Calculated properties

LaBi3Ti3O12 (space group #7)
functional: r2SCAN
conduction-band effective mass along c: 0.62 m₀
me* along b: 0.67 m₀

Rb2CaCeO4 (space group #10)
functional: r2SCAN
me* along b: 11 m₀

Ba4Pd3O9 (space group P1)
functional: r2SCAN
conduction-band effective mass at 16° from the a axis: 4.1 m₀
electron effective mass along a direction 18° from [001]: 7.7 m₀
effective mass of electrons (15° from the normal to the a–c plane): 17 m₀

(NH4)2C4N12 (space group C2/m)
functional: r2SCAN+rVV10
electron effective mass perpendicular to the bc plane: 30 m₀

K3Tb2ScS6 (space group C2/m)
functional: r2SCAN+rVV10
me* along b: 0.55 m₀
conduction-band effective mass at 5° from the a axis: 0.58 m₀
electron effective mass along a direction 5° from the reciprocal axis c*: 0.87 m₀

MnAlSiO5 (space group Pnnm)
functional: r2SCAN+U
conduction-band effective mass along c: 1.6 m₀
me* along b: 16 m₀
electron m* (∥ a): 17 m₀

KScIn2Br6 (space group #148)
functional: r2SCAN+rVV10
electron mass m* in the basal (ab) plane: 4.3 m₀
conduction-band effective mass along c: 2.6 m₀

Pb3Zr2TiO9 (space group #8)
functional: r2SCAN
conduction-band effective mass along c: 1.2 m₀
me* along b: 2.7 m₀
electron m* (∥ a): 3.1 m₀

C4H8ClCuOS (space group #14)
functional: r2SCAN+rVV10
electron m* (∥ a): 1.8 m₀
me* along b: 2.2 m₀
effective electron mass along c*: 14 m₀

RbK2BAs2 (space group #15)
functional: r2SCAN+rVV10
electron effective mass along a direction 4° from the reciprocal axis c*: 0.53 m₀
me* along b: 0.58 m₀
conduction-band effective mass at 4° from the a axis: 0.60 m₀

RbAu2As (space group #63)
functional: r2SCAN+rVV10
electron m* (∥ a): 0.092 m₀
conduction-band effective mass along c: 0.38 m₀
me* along b: 1.2 m₀

K2CaP4O12 (space group #82)
functional: r2SCAN
electron mass m* in the basal (ab) plane: 0.53 m₀
conduction-band effective mass along c: 0.57 m₀

Na2NbBr6 (space group #148)
functional: r2SCAN+rVV10
electron mass m* in the basal (ab) plane: 3.4 m₀
conduction-band effective mass along c: 2.4 m₀

Cd(CH4N2S)2(SCN)2·2H2O (space group #2)
functional: r2SCAN+rVV10
electron effective mass me* at 4° to [1−10]: 1.2 m₀
electron effective mass me* at 10° to [11−1]: 1.8 m₀
electron effective mass me* at 7° to [111]: 7.2 m₀

Rb2BaNp2O7 (space group I4/mmm)
functional: r2SCAN
electron mass m* in the basal (ab) plane: 4.1 m₀

RbAsO2 (space group #57)
functional: r2SCAN
conduction-band effective mass along c: 1.8 m₀
me* along b: 1.9 m₀

Sr2Sn(OH)8 (space group #14)
functional: r2SCAN
conduction-band effective mass at 10° from the a axis: 0.44 m₀
me* along b: 0.47 m₀
electron effective mass along a direction 10° from the reciprocal axis c*: 0.48 m₀

SbCNS3F6 (space group #2)
functional: r2SCAN+rVV10
electron effective mass at 21° from the normal to the bc plane: 6.8 m₀
electron effective mass me* at 17° to [10−1]: 23 m₀

NaAg2PuBr6 (space group #148)
functional: r2SCAN+rVV10
conduction-band effective mass along c: 38 m₀

Na2Ba6Ru2V2O17 (space group #194)
functional: r2SCAN
electron mass m* in the basal (ab) plane: 4.0 m₀

SrYAgSe3 (space group #12)
functional: r2SCAN+rVV10
me* along b: 0.32 m₀
conduction-band effective mass along c: 0.33 m₀
electron effective mass perpendicular to the bc plane: 1.0 m₀

Tl2Zr3OF12 (space group #166)
functional: r2SCAN
electron mass m* in the basal (ab) plane: 24 m₀

CuAsSe2 (space group #62)
functional: r2SCAN+rVV10
me* along b: 0.14 m₀
conduction-band effective mass along c: 1.2 m₀
electron m* (∥ a): 3.7 m₀

KBeVSe3 (space group Cmcm)
functional: r2SCAN
electron m* (∥ a): 0.55 m₀
me* along b: 11 m₀
conduction-band effective mass along c: 14 m₀

Y4CrOS6 (space group #31)
functional: r2SCAN
conduction-band effective mass along c: 2.2 m₀
electron m* (∥ a): 5.4 m₀
me* along b: 26 m₀

Cs2NaSbF6 (space group #166)
functional: r2SCAN
electron mass m* in the basal (ab) plane: 2.3 m₀

Mg3Ti4(PO4)6 (space group #2)
functional: r2SCAN+U
conduction-band effective mass at 2° from the a axis: 6.8 m₀

C4H2P2OCl4 (space group #113)
functional: r2SCAN+rVV10
electron mass m* in the basal (ab) plane: 4.6 m₀

FeTiF6 (space group #71)
functional: r2SCAN+U
me* along b: 6.0 m₀
electron m* (∥ a): 35 m₀

Ac2TiVO6 (space group #14)
functional: r2SCAN+U
effective electron mass along c*: 1.1 m₀
electron m* (∥ a): 2.1 m₀
me* along b: 2.1 m₀

Zn3PBr2Cl (space group #6)
functional: r2SCAN+rVV10
electron effective mass me* at 18° to [10−1]: 0.29 m₀
me* perpendicular to that axis: 0.27 m₀

GaSnON (space group #29)
functional: r2SCAN+rVV10
electron m* (∥ a): 0.43 m₀
me* along b: 1.1 m₀
conduction-band effective mass along c: 1.2 m₀